Computed values

As measured, unstrained BaTiO3 (Pm-3m) has a band gap of 3.41 eV (thermal gap from high-temperature equilibrium conductivity (above 600 C), conductivity minimum vs PO2). Calculations on BaTiO3 [Pm-3m] (on the lattice of PbTiO3) with RPBE yield a theoretical band gap Eg of 1.85 eV.